Simulation summary

formula & space group & theory & shortest distance from C to its first shell of neighbours [Å] & longest distance from C to its first shell of neighbours [Å] \\
\hline
ordered Sn0.1Ge0.1Si0.8C & #6 & PBEsol & 1.852 & 2.135 \\
TiCrCN & #8 & PBE & 2.049 & 2.130 \\
Si2CGe & #8 & PBE & 1.916 & 2.017 \\
Ge6SiC5 & #8 & r2SCAN & 1.484 & 2.176 \\